Simulation summary

* bare, unpassivated (001) surface of the monoclinic polymorph of HfO2, Si atom (bonded to 3 Cl and Si, and to 2 O of the surface) of intact adsorbed Si2Cl6, surface coverage 0.95 nm⁻²: r2SCAN ΔSCF on r2SCAN+rVV10 geometries (remark: not checked against measurements; the surface is metastable, as it has a lower form; at best metastable, as a reacted form is lower) ΔEB(Si 2p3/2) relative to Si coordinated by 3 Cl and one Si in Si2Cl6 gas -1.47 eV, initial-state Si 2p3/2 CLS vs. Si with 3 Cl and one Si as nearest neighbors in Si2Cl6 vapor -0.22 eV, ΔBE_final-state(Si 2p3/2) vs. Si bonded to 3 Cl and Si in Si2Cl6(g) -1.25 eV
* p(2×2) asymmetric-dimer reconstruction of clean Si(100), Si atom (in Cl2Si; bonded to 2 Cl, and to 2 Si of the surface) of the adsorbed product of the step SiCl3* → SiCl2* + Cl* (earlier: Si2Cl6 dissociates at its bond to SiCl3; SiCl3 = trichlorosilyl), surface coverage 0.85 nm⁻²: PBEsol ΔSCF on r2SCAN+rVV10 geometries (remark: not checked against measurements; the product may have lower forms) ΔEB(Si 2p3/2) relative to Si coordinated by 3 Cl and one Si in Si2Cl6 gas -2.93 eV
* clean W(110), Si atom (bonded to H, and to 3 W of the surface) of intact adsorbed Si2H6, surface coverage 0.88 nm⁻²: PBEsol ΔSCF on r2SCAN+rVV10 geometries (remark: not checked against measurements; partly dissociated, with a bond stretched by over 18%; at best metastable, as a reacted form is lower) work-function-corrected Si 2p3/2 BE shift (adsorbate-free surface Φ added) relative to Si bonded to 3 H and Si in gas-phase Si2H6 -1.68 eV
* clean (100) surface of MgO, Si atom (bonded to 4 O, and to O of the surface) of intact adsorbed Si(OEt)4, surface coverage 0.71 nm⁻²: r2SCAN ΔSCF on r2SCAN+rVV10 geometries (remark: not checked against measurements) core-level Si 2p3/2 binding-energy shift (relative to Si bonded to 4 O in gaseous Si(OEt)4) -0.39 eV, initial-state part of the Si 2p3/2 shift (relative to Si bonded to 4 O in gaseous Si(OEt)4) 0.78 eV, final-state (screening) part of the Si 2p3/2 shift (relative to Si bonded to 4 O in gaseous Si(OEt)4) -1.17 eV
* clean, distorted cubic TaN(100) surface, Si atom (bonded to 3 Cl, and to N of the surface) of intact adsorbed Si2Cl6, surface coverage 0.65 nm⁻²: RPBE ΔSCF on r2SCAN+rVV10 geometries (remark: not checked against measurements; the thin slab distorts; the surface is metastable, as it has a lower form; partly dissociated, with a bond stretched by over 18%; the slab is probably too thin, so it may be 0.4 eV off) work-function-corrected Si 2p3/2 BE shift (adsorbate-free surface Φ added) relative to Si bonded to 3 Cl and Si in gas-phase Si2Cl6 -4.85 eV
* amorphous SiO2 with 4.1 OH per nm², Si atom (in CH5OSi; bonded to H, O and C, and to O of the surface) of the adsorbed product of the step O-SiHMe(OEt)* + H2O → O-SiHMe(OH)* + EtOH (earlier: SiHMe(OEt)2 binds at O-H and loses OEt as EtOH), coverage 0.69 per nm²: PBEsol ΔSCF on r2SCAN+rVV10 geometries (remark: not checked against measurements; one small patch, and a learned potential made the glass; the surface is metastable, as it has a lower form; the product may have lower forms) core-level Si 2p3/2 binding-energy shift (relative to Si bonded to H, 2 O and C in gaseous SiHMe(OEt)2) 0.66 eV
* pristine surface of amorphous Al2O3, Si atom (bonded to N and 3 C) of intact adsorbed SiMe3(NMe2), surface coverage 0.90 nm⁻²: PBEsol ΔSCF on r2SCAN+rVV10 geometries (remark: not checked against measurements; one small patch, and a learned potential made the glass; at best metastable, as a reacted form is lower) Si 2p3/2 binding energy minus that of Si coordinated by one N and 3 C in gas-phase N-(trimethylsilyl)dimethylamine 0.99 eV
* Si0.5Ge0.5(100)(2×1) surface with one chlorine atom bonded to each end of every dimer, Si atom (in SiH3; bonded to 3 H, and to Ge of the surface) of reacted Si2H6 (split into ClH3Si (with Cl from the slab, with no bond to the surface) and SiH3 (on Ge)), surface coverage 0.82 nm⁻²: r2SCAN ΔSCF on r2SCAN+rVV10 geometries (remark: not checked against measurements; one random arrangement of the alloy; other products may be lower) ΔEB(Si 2p3/2) relative to Si coordinated by 3 H and one Si in Si2H6 gas -1.05 eV, initial-state Si 2p3/2 CLS vs. Si with 3 H and one Si as nearest neighbors in Si2H6 vapor 1.06 eV, ΔBE_final-state(Si 2p3/2) vs. Si bonded to 3 H and Si in Si2H6(g) -2.11 eV